- (010) Ba₃BAsS₇ surface (#62), half a layer of S termination above half a layer of S and Ba₃BAsS₃: r²SCAN+rVV10 height of occupied surface states above the valence-band maximum (VBM) 0.46 eV, half the trace of the surface stress tensor (tensile positive) 0.1 N/m